Simulation summary

Cu2CdSnSeS3 (space group Cm)
functional: r2SCAN+D3(BJ)+SOC
formation energy referenced to the I-42m phases of Cu2CdSnSe4 and Cu2CdSnS4: 2.460 meV per atom

Cu2CdSnSe3S (space group Cm)
functional: r2SCAN+D3(BJ)+SOC
formation energy referenced to the I-42m phases of Cu2CdSnSe4 and Cu2CdSnS4: 1.802 meV per atom